Computed values

* gas-phase dissociative electron attachment e⁻ + MeNHNH2 → NHMe + NH2⁻, parent molecule: methylhydrazine: PBE0-D3(BJ)//ωB97X-D3(BJ) (remark: not checked against measurements) 0 K thermochemical limit for the reaction 2.08 eV
* gas-phase dissociative electron attachment e⁻ + GeMe2(tBu) → GeMe2 + tBu⁻: r²SCAN-D4//ωB97X-D3(BJ) (remark: not checked against measurements; a structure keeps a stray imaginary mode) 0 K thermochemical limit for the reaction 1.86 eV
* amorphous Ga2O3, Ga atom (bonded to 4 O at 1.81 to 1.87 Å) (the lower in coupling of 2 such), defect-free, quenched sample 1: HSE06 on r²SCAN geometries (remark: such values missed their lab check; a learned potential made the glass) NQCC C_Q for Ga-71 -17.8 MHz
* gas-phase ion-pair formation e⁻ + ReO3(OMe) → ReO3⁻ + OCH3⁺ (rearranged) + e⁻: r²SCAN-D4//ωB97X-D3(BJ) (remark: not checked against measurements) 0 K thermochemical limit for the reaction 8.44 eV
* the gas-phase dissociative electron attachment e⁻ + CH2I2 → CHI2⁻ + H: B2GP-PLYP-D3(BJ)//ωB97X-D3(BJ) (remark: not checked against measurements) 0 K thermochemical limit for the reaction 2.18 eV
* electron-attachment-induced cleavage of vapor-phase SnF₂Br₂ into neutral SnF₂Br and the atomic bromine anion: r²SCAN-D4//ωB97X-D3(BJ) (remark: not checked against measurements) 0 K thermochemical limit for the reaction -0.35 eV
* Ti₃O (P3̄1c), DFT-r2SCAN optimised crystal structure: PBEsol + Boltzmann transport with a constant mean free path (remark: not checked against measurements) three-axis average of the transverse orbital MR at a field-mean free path product of 100 T nm 1.8 %, three-axis average of the transverse orbital MR at a field-mean free path product of 1000 T nm 45 %, orbital LMR at B × MFP = 100 T nm (mean of three axes) 0.82 %, orbital LMR at B × MFP = 1000 T nm (mean of three axes) 14 %
* V_N near the SiO₂/GaN(11̄00) interface, 4.4 Å from interface 2 on the GaN side, site with 4 Ga neighbors: hybrid DFT (HSE06) (remark: one site in one model; this method missed its lab check) 1D configuration coordinate offset ΔQ, charge states +3/+1 7.9 amu^½ Å
* gaseous NbBr2⁺, triplet, cation of: niobium dibromide: ωB97X-D3(BJ) harmonic frequency 1 of 3 (lowest to highest) 66 1/cm, harmonic frequency 2 of 3 (lowest to highest) 334 1/cm, harmonic frequency 3 of 3 (lowest to highest) 378 1/cm
* gaseous MnF2: PBE0-D3(BJ) Mn-L bond length (L bound through F) 1.787 Å, intrinsic atomic orbital (IAO) charge of the central Mn atom 1.43 e, atoms-in-molecules (AIM) charge of the central Mn atom 1.50 e
* H interstitial in 3:2:1 (In:Ga:Zn) amorphous In-Ga-Zn oxide, 174-atom model no. 6: HSE06 + transition-state theory with r²SCAN prefactors (remark: a learned potential made the glass; the activation energy is too high, to judge by measurements) defect diffusivity at 100 °C in charge state +1, as log10(D in cm²/s) -17.9, defect diffusivity at 200 °C in charge state +1, as log10(D in cm²/s) -14.4, defect diffusivity at 300 °C in charge state +1, as log10(D in cm²/s) -12.2, defect diffusivity at 400 °C in charge state +1, as log10(D in cm²/s) -10.6
* surface decomposition of SiH₂F₂* to SiH₂F* + F* on the Si termination of NbSi₂(101̄2): optB88-vdW//rev-vdW-DF2 (remark: the same calculation in rev-vdW-DF2 missed its lab check) reaction barrier measured from the adsorbed reactant 0.61 eV, E_TS − E(gas-phase reactant) -0.10 eV
* amorphous 3:1:2 indium-gallium-zinc oxide, O atom (bonded to 2 In and 1 Ga; 3.57 Å from the defect) at an O vacancy holding one H (charge +1; as H on metal; the missing O was bonded to 4 In; nearest metals In at 2.0 Å, In at 2.3 Å, In at 2.4 Å, In at 2.4 Å and In at 3.4 Å): LAK on r²SCAN geometries (remark: such values missed their lab check; a learned potential made the glass; the structure isn't a minimum in HSE06; includes a lasting rearrangement of the glass) ¹⁷O C_Q 4.59 MHz
* amorphous Ga-Zn mixed oxide with a molar Ga-to-Zn ratio of 1:2, Zn atom (bonded to 4 O; 3.20 Å from the defect) at an O vacancy holding one H (charge +1; as H on metal; the missing O was bonded to 4 Zn; nearest metals Zn at 1.8 Å, Zn at 2.0 Å, Zn at 2.5 Å, Zn at 3.0 Å and Ga at 3.0 Å): LAK on r²SCAN geometries (remark: such values missed their lab check; a learned potential made the glass) nuclear quadrupole coupling constant C_Q of ⁶⁷Zn 25.6 MHz
* gas-phase reaction AlH2(CF3) → AlH2 + CF3: ωB97M(2)//PBE0-D3(BJ) (remark: not checked against measurements) enthalpy of bond dissociation at 298 K 336.5 kJ/mol
* CH₂CH(ads) → C₂H₂(ads) + H(ads) on tetragonal MoSi₂(110) (Mo/Si termination): harmonic transition-state theory on r²SCAN+rVV10//rev-vdW-DF2 (remark: the same calculation in rev-vdW-DF2 missed its lab check on barriers) log10(k_1/s⁻¹), forward step, T = 200 °C 11.5, log10(k_1/s⁻¹), forward step, T = 300 °C 11.7, log10(k_1/s⁻¹), forward step, T = 400 °C 11.9, log10 of the reverse rate constant in s⁻¹ at 300 °C, per site at unit coverages 6.4
* CaCu₄P₂ (P4₂/mnm), DFT-r2SCAN optimised crystal structure: HSE06 + Boltzmann transport with a constant mean free path (remark: the same calculation in r2SCAN missed its lab check; so anisotropic that a polycrystal's value can lie far from the mean) ordinary Hall coefficient R_0 at 295 K in a weak field parallel to a (negative for electron-like carriers) 4.38 ×10⁻¹⁰ m³/C, low-field ordinary R_H (295 K, H ∥ c) -19.4 ×10⁻¹⁰ m³/C, 295 K ordinary Hall coeff. (low field, avg. over directions, − for electrons, + for holes) -3.55 ×10⁻¹⁰ m³/C
* bare TiN(100), bis(cyclopentadienyl)ruthenium adsorbed on a full inhibitor layer of butanal (bound by butanal → C4H7O* + ½ H2; 5.6 per nm²), less one molecule per cell,, 1.78 nm² cell, gas at 10 Pa: transition-state theory on rev-vdW-DF2//r²SCAN+rVV10 (remark: not checked against measurements; with estimated vibrations) log10 of the equilibrium site occupancy (fraction of sites) by the intact molecule at 250 °C, neglecting reactions -8.6
* α-cristobalite SiO₂(101) with a single-silanol density of 4.9 nm⁻², reaction O-WF5* + H → O-WF4* + HF (ligand's removal by a hydrogen atom; following O-H* + WF6 → O-WF5* + HF; the grafted W is bonded to one O of the surface), lateral cell size 1.63 nm²: r²SCAN+rVV10 TS bond length of the new H-F bond 1.43 Å, saddle-point distance R(W···F) of the bond broken in the reaction 1.93 Å, lower bound on the magnitude of the TS imaginary frequency 1100 1/cm
* Ta (Im3̄m), Fᵢ center, most favorable position, F 6-fold coordinated by Ta, with respect to F in gaseous F₂: r²SCAN+rVV10 on rescaled r²SCAN geometries (remark: not checked against measurements) solution energy E_sol excluding zero-point energy -1.94 eV, dissolution energy with r2SCAN zero-point correction -1.92 eV
* antipolar Pbca HfO₂ (010) slab in vacuum (5 cation layers), orientation given in the axes of a 10.0 × 5.2 × 5.0 Å cell, both faces clean: one-shot HSE06 on r²SCAN+rVV10 orbitals and geometries (remark: this method missed its lab check; the k-mesh can miss a band edge) E_vac − E_VBM(bulk) averaged over both surfaces 10.05 eV
* [MoO₂(C₂H₃O₃)(OH)(H₂O)] in water, octahedral, singlet, ligand bound by 1 alcohol OH and 1 carboxyl O, protonated at coordinated alcohol O; ligand, in any protonation state: glycolate: B3LYP-D4/C-PCM with 12 explicit outer waters average Mo–O(carboxyl) bond length 2.043 Å, mean bond length from Mo to the ligand's alcohol OH 2.258 Å, average Mo–O(oxo) bond length 1.716 Å, average Mo–O distance to the hydroxo ligands 1.870 Å, ⟨r(Mo–OH2)⟩ 2.286 Å, number of solute–H···OH₂ hydrogen bonds to the outer waters 4
* the aqueous cleavage of the Si-O bond of Si(OSiH3)2F-OSiH3 (a cluster model of SiO2) by water (helped by H2PO4⁻), 3 further explicit waters, etchant at 1 mol/L, associative path: ωB97M-V/C-PCM//B3LYP-D4 (remark: this method missed its lab check) Gibbs energy of activation at 25 °C taken as the largest increase from the reactants or any preceding minimum 57.0 kJ/mol, log10 of the pseudo-first-order Eyring rate constant per bond in s⁻¹ at 25 °C and 1 mol/L etchant 2.8
* oxidation of the Ge–H bond in the SiGe cluster model Ge(SiH₃)F₂–H by HO₂⁻ in water, +3 explicit H₂O, c(etchant) = 1 mol/L, stepwise oxidation, alternative to the most favorable path found: LC-ωPBE-D3(BJ)/SMD//B3LYP-D4 (remark: this method missed its lab check; ωB97M-V's barriers for Ge and SiGe are far above those from measured etch rates) Gibbs energy of activation at 25 °C taken as the largest increase from the reactants or any preceding minimum 167.0 kJ/mol